Formula, System, Functional, Remark, Binding energy (positive if bound) relative to 3 separate atoms of interstitial H 6.8 Å into the 4H-SiC (Fermi level at mid-gap of 4H-SiC) [eV]
Si vacancy with added 3 H near the interface of nitrided SiO2 on 4H-SiC(11-20), 2.2 Å into the 4H-SiC from interface 1, HSE06, one site in one model; the defect moves or rebonds away from this site; includes a wider rearrangement of the stack; not checked against measurements, 11.42